Within RPBE on r2SCAN+rVV10 geometries, one Li atom on free-standing graphene with a six-atom hole (one ring) whose 6 rim atoms are replaced by O (remark: the same calculation in r2SCAN+rVV10 missed its lab check) is found to have an E_bind at the most favourable binding site, free-atom reference, positive when bound of 1.58 eV and a relative energy of the deepest site (zero: adatom on pristine sheet) of -0.55 eV. the sublimation 1/2 Cu2(iPr-guan)2(s) → CuC9H20N3(g) (crystallizing as discrete molecules in C2221, with Z = 2 for the primitive cell) was studied in r2SCAN+rVV10//rev-vdW-DF2 (remark: the same calculation in rev-vdW-DF2 missed its lab check on differences between like compounds), where its energy of sublimation in the static-lattice approximation equals 311.2 kJ mol⁻¹ and its Δ_subH at 298 K equals 304.5 kJ mol⁻¹. The etch step *HfF4 + HCl(g) → *HfF4-Cl + H (on 1 O) (HCl splitting its H-Cl bond) on amorphous HfO2 (6.7 F nm⁻²) (Hf site with initial d(Hf–O) = 1.96, 2.03, 2.03 Å and d(Hf–F) = 2.16, 2.18, 2.25, 2.43 Å, 1.19 nm² supercell) was studied in RPBE//r2SCAN+rVV10 (remark: not checked against measurements; a barrierless path may exist; a higher saddle may lie on the way; one patch of a glass that a learned potential made; one site of one small amorphous model; other bonds change too; the product isn't quite the equation's; the saddle covers only a later part of the step; the saddle covers only part of the step; the saddle may be that of another motion; the surface is metastable, as it has a lower form), where its E_a,rev equals 0.49 eV. Within transition-state theory on CCSD(T)//PBE0-D3(BJ), the gas-phase reaction Sb(OEt)3 → Sb(OH)(OEt)2 + C2H4 (remark: not checked against measurements) is found to have a log10[k∞(200 °C)/s⁻¹] of -15.2, a log10[k∞(300 °C)/s⁻¹] of -10.1 and a log10[k∞(400 °C)/s⁻¹] of -6.6. the complex formed between RhCl3 and SiCl3 prior to the gas-phase abstraction yielding RhCl2 and SiCl4 (spin-1/2 state) was studied in ωB97X-D3(BJ) (remark: a ground state's spin is unsure), where its entropy difference ΔS vs. free reactants (298 K, 1 bar) equals -174.9 J/(mol K). Tricarbonyl(1,3-cyclohexadiene)ruthenium adsorbed on a full inhibitor layer of acetylacetone (enol) (bound by Hacac → C5H7O2* + ½ H2; 3.4 per nm²) on bare TiN(100) (1.78 nm² cell) was studied in rev-vdW-DF2//r2SCAN+rVV10 (remark: not checked against measurements; its electronic state is in doubt), where its energy of molecular adsorption, with negative values meaning bound equals -0.45 eV. An N atom (in C2H6N; bonded to 2 C, and to Ge of the surface) of the adsorbed product of the step Hf(NMe2)4 → Hf(NMe2)3* + NMe2* on bare Ge(100) slab with p(2×2) dimer buckling (adsorption density 0.78 nm⁻²) was studied in r2SCAN on r2SCAN+rVV10 geometries (remark: the product may have lower forms), where its N Bader charge (ground state) equals -1.28 e, its Bader charge of N with the core hole (hole charge included) equals -1.20 e and its number of electrons gained by the adsorbate on core-hole formation from Bader analysis, which overestimates the charge transfer equals 0.32. Within PBE0-D3(BJ)//ωB97X-D3(BJ), the gas-phase dissociative electron attachment e⁻ + SiH3(StBu) → SiH2(StBu)⁻ + H (remark: not checked against measurements) is found to have a 0 K thermochemical threshold energy of 1.95 eV. Within HSE06 on r2SCAN geometries, an In atom (bonded to 6 O; 3.23 Å from the defect) at interstitial H (charge -1; as H on metal; nearest metals In at 1.8 Å, In at 2.1 Å, Zn at 2.3 Å, In at 3.2 Å and In at 3.3 Å) in amorphous In-Ga-Zn-O (In:Ga:Zn = 5:1:3) (remark: such values missed their lab check, which had only other elements; a learned potential made the glass; usually not the lowest form at this charge; includes a lasting rearrangement of the glass) is found to have a ¹¹⁵In NMR quadrupolar coupling parameter C_Q of 113 MHz. Within LDA, t-ZrO2:La (P42/nmc) with 12.5% La on the cation sublattice and 3.12% charge-compensating V_O on the O sublattice (epitaxially strained to the (001) plane of the polar phase at 0% biaxial strain, in its own lowest-energy orientation, single Zr28La4O62 SQS) (remark: not checked against measurements; the tetragonal cell is distorted, and is tetragonal only on average) is found to have an average high-frequency dielectric constant ε_∞ of 5.45. N,N'-dimethylacetamidine adsorbed on α-cristobalite SiO2(101) with 4.9 single silanols per nm² (associative (non-dissociative) adsorption at 0.61 nm⁻²) was studied in r2SCAN+rVV10 (remark: at best metastable, as a reacted form is lower in r2SCAN+rVV10), where its Bader charge on the adsorbate (net, positive for electron loss) equals 0.13 e and its adsorption-induced change in vacuum level, ΔE_vac equals -0.40 eV. Within BEEF-vdW on rev-vdW-DF2 geometries, an ordered monolayer of the phosphonic acid C12H27O3P (R-PO(OH)2 → RPO3* + H2, R = dodecyl) on pristine Ru(0001) (2-molecule cell, 4.54 molecules/nm²) (remark: this kind of calculation missed its lab check; such changes were mostly too negative) is found to have a ΔWF upon coating of -0.98 eV. Within r2SCAN+rVV10, the reaction O-[C3H9Si]* + MoOCl4 → O-MoCl4(O[C3H9Si])* at a full inhibitor layer of (dimethylamino)trimethylsilane (bound by SiMe3(NMe2) + H* → SiC3H9* + C2H7N; 2.7 per nm²) on amorphous Al2O3 with 7.2 OH/nm² (1.11 nm² periodic slab model) (remark: not checked against measurements; an unconfirmed saddle; one patch of a glass that a learned potential made; the slab has a lower form) is found to have a transition-state energy relative to the separated reactants of 0.89 eV and an activation energy E_a referenced to the adsorbed state of 1.61 eV. A Cu-for-Bi substitution (Cu_{Bi}) in alpha-dibismuth tritelluride was studied in r2SCAN+rVV10 with HSE06 band edges (remark: a further charge may be stable; this method missed its lab check), where its most positive thermodynamically stable charge state equals 0.00 e and its lowest stable charge state equals -2 e. the gas-phase reaction IrCp(C2Me2)(CO) → IrCp(CO) + butyne (C2Me2: 2-butyne, butyne: 2-butyne) was studied in ωB97M(2)//PBE0-D3(BJ) (remark: not checked against measurements; a ground state's spin is unsure), where its ΔH_diss(298 K) of the bond equals 255.5 kJ mol⁻¹. A Cl atom (bonded to Si, and to Cu of the surface) of intact adsorbed SiMe3Cl on pristine Cu(111) (adsorption density 1.14 nm⁻²) was studied in r2SCAN ΔSCF on r2SCAN+rVV10 geometries (remark: not checked against measurements; the hole is probably overscreened in this small cell), where its core-level Cl 2p3/2 binding-energy shift (relative to Cl bonded to Si in gaseous SiMe3Cl, after adding the adsorbate-free surface's work function) equals -0.78 eV and its final-state (screening) part of the Cl 2p3/2 shift (relative to Cl bonded to Si in gaseous SiMe3Cl, after adding the adsorbate-free surface's work function) equals -2.25 eV. A B-for-Si substitution (B_{Si}) in zinc-blende Ge0.5Si0.5 (ordered cell, defect charge -1) was studied in PBEsol (partly with r2SCAN force constants) + T-matrix (remark: not checked against measurements; the real, disordered material conducts heat much less well), where its frequency of resonant phonon scattering equals 4.4 THz. Within r2SCAN, interstitial Cl in amorphous In-Ga-Zn oxide (In:Ga:Zn = 2:2:1) (at a site where it rests at charge -1 as a chloride ion, with Cl bonded to Ga at 2.49 Å, In at 2.67 Å, In at 2.82 Å, In at 2.83 Å, Fermi level at the conduction band minimum, against ½Cl2) (remark: a learned potential made the glass; not checked against measurements; one site in one model) is found to have a formation energy of the defect in the -1 charge state of -1.43 eV. Within r2SCAN + a Boltzmann size-effect model, Ni2Ga3 (space group P-3m1) ((10-11) top surface, current along [-12-10], single crystal with fully diffuse surfaces) (remark: not checked against measurements; its bulk resistivity comes from a calculation that missed its lab check) is found to have a resistivity at 295 K for a film thickness of 5 nm of 17.5 micro-ohm cm, a resistivity at 295 K for a film thickness of 10 nm of 12.1 micro-ohm cm and a resistivity at 295 K for a film thickness of 20 nm of 9.11 micro-ohm cm. Within r2SCAN, SrAu3Ge (space group P4/nmm) (r²SCAN geometry) is found to have a ⟨v_F⟩ of 7.95 ×10⁵ m/s. One Kr atom in HfSiO4 in non-crystalline form (at one cell's limiting aperture, a ring window of 1 Hf, 5 Si and 6 O atoms, centered 1.86 Å from the closest atom of the undeformed glass, nearest contact Kr–O 2.58 Å) was studied in r2SCAN+rVV10 (remark: not checked against measurements; a learned potential made the glass), where its energy barrier for permeation from the gas phase to the highest saddle point on the most favourable path through the glass equals 2.96 eV, its activation energy for diffusion, from the most stable site to the top of the easiest path through the glass equals 2.83 eV and its ΔZPE (permeation barrier) equals 0.02 eV. substitutional N on one Al site 5.8 Å below the Al-terminated RuAl(100) surface (nitrogen relaxes away from the ideal site) was studied in rev-vdW-DF2 (remark: this method missed its lab check on pure metals), where its substitution energy E_sub with NH3 gas minus 3/2 H2 as the N reservoir and solid Al as the Al reservoir equals 4.55 eV. Within r2SCAN+rVV10//rev-vdW-DF2, the elementary step MoO2(CH3)I* + H* → MoO2I* + CH4* on Mo(321) (remark: this method puts whole depositions too far uphill) is found to have a ΔE_rxn (species adsorbed separately) of 0.69 eV. Within ωB97M-V//ωB97X-D3(BJ), the gas-phase reaction SiH2Cl2 + CH3OH → SiHCl2OCH3 + H2 is found to have an Eckart-barrier tunneling enhancement factor at the highest saddle point at 100 °C of 3.8, an Eckart-barrier tunneling enhancement factor at the highest saddle point at 200 °C of 2.1, an Eckart-barrier tunneling enhancement factor at the highest saddle point at 300 °C of 1.6 and an Eckart-barrier tunneling enhancement factor at the highest saddle point at 400 °C of 1.4. Within HSE06-D3(BJ)//r2SCAN+rVV10, the ligand transfer O* + NbCl5 → O-NbCl4* + Cl*, which hands Cl to a top Zn atom (originally bonded to 3 O) on wurtzite-type ZnO(10-10), clean surface (in-plane supercell area: 1.34 nm2) (remark: not checked against measurements) is found to have an E_ads of the reactant prior to reaction (more negative = stronger binding) of -4.13 eV, a reaction energy referenced to the separated reactants of -4.35 eV and a ΔE (separated reactants → product, best site) of -4.36 eV. tetragonal (P42/nmc) HfO2 with Y on 12.5% of the cation sites and compensating vacancies on 3.12% of the O sites, with the dopants filling adjacent cation planes in turn, normal to the polar phase's a axis (stress-free, Hf28Y4O62 cell) was studied in r2SCAN+rVV10 (remark: the tetragonal cell is distorted, and is tetragonal only on average), where its cell volume normalised by the number of cation sites equals 33.46 Å^3. the gas-phase reaction RuCpEt(CO)2 → RuCpH(CO)2 + C2H4 was studied in ωB97M-V//PBE0-D3(BJ) (remark: not checked against measurements), where its ΔH_298K for the reaction equals 58.0 kJ mol⁻¹, its reaction Gibbs energy, Δ_rG, at T = 298 K and p = 1 bar equals 12 kJ mol⁻¹, its reaction Gibbs energy, Δ_rG, at T = 500 K and p = 1 bar equals -21 kJ mol⁻¹ and its reaction Gibbs energy, Δ_rG, at T = 700 K and p = 1 bar equals -53 kJ mol⁻¹. Within r2SCAN, copper atom replacing rhodium at the Σ3 [1-10](112) symmetric tilt grain boundary in RhAl of CsCl type (one solute per 0.87 nm² of GB, occupying the most loosely packed Rh site) (remark: not checked against measurements) is found to have an energy change on moving the solute from a substitutional site in bulk RhAl to the segregation site of -0.16 eV. Within ωB97X-D3(BJ), the prereaction complex for the Si(OCH3)2(CH2CH2CH3)(OSi(OH)(OSiH3)2) + CH3OH channel of the gas-phase Si(OCH3)3(CH2CH2CH3) + Si(OH)2(OSiH3)2 reaction (singlet; second reactant: a molecular model of a geminal silanol; surface modeled: silica) is found to have a r_Si–O (bond cleaved in the reaction) of 1.65 Å, a Mayer bond order of the reaction's scissile Si–O bond of 1.07, a r_H–O (bond cleaved in the reaction) of 0.97 Å, a Mayer bond order of the reaction's scissile H–O bond of 0.91, a d(Si–O) for the bond formed by the reaction of 3.73 Å and a Mayer bond order of the Si–O bond formed in the reaction of 0.00. Zn/Ge co-substituted wurtzite AlN with cation-site fractions of 4.17% Zn and 4.17% Ge (stress-free, Al44Zn2Ge2N48 SQS supercell, one configuration) was studied in PBEsol (remark: not checked against measurements), where its lattice parameter a equals 3.118 Å and its unit-cell edge c equals 5.004 Å. Within r2SCAN, Nb7B6C3 (space group Cmmm) (at the r2SCAN equilibrium geometry, lattice constants ordered a < c < b) is found to have a ballistic conductance per unit area across the (001) plane of 0.341 ×10¹⁵ S/m², a ballistic conductance per unit area across the (100) plane of 0.355 ×10¹⁵ S/m², a ballistic conductance per unit area across the (010) plane of 0.174 ×10¹⁵ S/m², a ballistic conductance per unit area across the (110) plane of 0.353 ×10¹⁵ S/m², a ballistic conductance per unit area across the (101) plane of 0.343 ×10¹⁵ S/m² and a ballistic conductance per unit area across the (011) plane of 0.341 ×10¹⁵ S/m². Within RPBE ΔSCF on r2SCAN+rVV10 geometries, a C atom (bonded to 3 H and C; C-C 1.50 Å) of gaseous N,N'-dimethyl-2,4-pentanediimine (enamine) (Hnacnac) (isolated molecule) is found to have a C 1s core ionization energy (vacuum-level reference, calibrated using one measured peak) of 290.62 eV and a shift in C 1s core ionisation energy relative to carbon attached to 4 H in CH4 gas of -0.22 eV.